Crystal & Case & Functional & Net Bader charge on the adsorbate [e] & Vacuum level shift on adsorption [eV] \\
\hline
SiHCl3 at the mono-H-terminated Si(111) surface, one H per topmost Si & coverage 0.87 × 10¹⁴ cm⁻², molecular state & r2SCAN+rVV10 & -0.01 & -0.26 \\